Calculated properties

At the r2SCAN level, an ordered substitutional alloy with Bi occupying 1/16 of the Cu sites in Cu (copper) (space group Fm-3m, No. 225) (neutral Im-3m Cu15Bi cell, [110] uniaxial tensile loading, all other stresses relaxed to zero) shows a tensile stress (true) at 8.1% extension of 3.44 GPa, a tensile stress (true) at 8.8% extension of 3.26 GPa and a tensile stress (true) at 10% extension of 2.55 GPa.